When a C atom (in C7H12HfNO; bonded to H, 2 C and Hf; one of 5 alike) of the adsorbed product of the step O-Hf(C5H5)(NMe2)2* + H2O → O-Hf(C5H5)(NMe2)(OH)* + HNMe2 (earlier: HfCp(NMe2)3 binds at O-H and loses NMe2 as HNMe2) on hydroxyl-covered monoclinic HfO2(001) with a bridging OH density of 7.6 × 10¹⁴ cm⁻² (coverage 0.95 per nm²) is calculated with PBEsol ΔSCF on r2SCAN+rVV10 geometries (remark: not checked against measurements; the product may have lower forms), the C 1s ΔBE relative to C bound to H, 2 C and Hf in gaseous CpHf[N(CH3)2]3 is -0.03 eV.

We ran HSE06-D3(BJ)//r2SCAN+rVV10 on the etch step (*O)SiF3 + HF(g) + HF(g) → *OH + HF(g) + SiF4(g) (HF breaking the last Si-O back bond, with a second HF as the proton's relay; once the site has reacted with 2 HF) on α-quartz SiO2(10-10) with 7.6 vicinal silanols per nm² (1.31 nm² cell) (remark: r2SCAN+rVV10 missed its lab check on barriers; a higher saddle may lie on the way; the saddle covers only a later part of the step; the saddle covers only part of the step) and found that its transition-state energy relative to the adsorbed products is 1.34 eV.